Y<sub>6</sub>Al<sub>2</sub>CO (space group Fm-3m, #225) / DFT-r2SCAN / permittivity at 633 nm (ε1): 6.6 / permittivity at 633 nm (ε2): 27
Y<sub>2</sub>MgCo<sub>2</sub> (space group P4/mbm, #127) / DFT-r2SCAN / permittivity at 633 nm (ε1): -2.8 / permittivity at 633 nm (ε2): 21
NbFe<sub>5</sub> (space group F-43m, #216) / DFT-r2SCAN / permittivity at 633 nm (ε1): -2.0 / permittivity at 633 nm (ε2): 33
SrMgPt2Ga2 (space group P-3m1) / DFT-r2SCAN / permittivity at 633 nm (ε1): -2.7 / permittivity at 633 nm (ε2): 12
Ca<sub>2</sub>Ni<sub>4</sub>InSb<sub>3</sub> (space group P-4m2, #115) / DFT-r2SCAN / permittivity at 633 nm (ε1): -2.3 / permittivity at 633 nm (ε2): 12
ThCr2Si2-type BaNi<sub>2</sub>As<sub>2</sub> / DFT-r2SCAN / permittivity at 633 nm (ε1): 0.62 / permittivity at 633 nm (ε2): 8.6
Ba3Pd2P3 (space group Cmcm) / r2SCAN+rVV10 / permittivity at 633 nm (ε1): 5.4 / permittivity at 633 nm (ε2): 7.6
Pt2ZrIn (space group P63/mmc) / DFT-r2SCAN / permittivity at 633 nm (ε1): 9.6 / permittivity at 633 nm (ε2): 9.0
Ca<sub>2</sub>TiIr<sub>3</sub>Ge<sub>4</sub> (space group P-4m2, #115) / DFT-r2SCAN / permittivity at 633 nm (ε1): -7.5 / permittivity at 633 nm (ε2): 19
Ca<sub>3</sub>Ni<sub>4</sub>Zn<sub>4</sub> (space group I-43m, #217) / DFT-r2SCAN / permittivity at 633 nm (ε1): -6.9 / permittivity at 633 nm (ε2): 11
Sc<sub>2</sub>OsRh (space group Fm-3m, #225) / DFT-r2SCAN / permittivity at 633 nm (ε1): -5.5 / permittivity at 633 nm (ε2): 11
Y<sub>2</sub>Pt<sub>3</sub>Al<sub>4</sub>Ge (space group P-4m2, #115) / DFT-r2SCAN / permittivity at 633 nm (ε1): -4.9 / permittivity at 633 nm (ε2): 17